Calculated properties

V_O near the a-Al2O3/bixbyite-In2O3(001) interface, 4.1 Å into the amorphous Al2O3 from interface 2, at a site bonded to 3 Al by hybrid DFT (HSE06) (remark: one site in one model; one charge is only metastable; this method missed its lab check) => transition level above valence band of bixbyite In2O3 (+1/0) 3.84 eV, transition level below conduction band of bixbyite In2O3 (+1/0) -1.24 eV, transition level above valence band of amorphous Al2O3 (+1/0) 3.54 eV, transition level below conduction band of amorphous Al2O3 (+1/0) 1.89 eV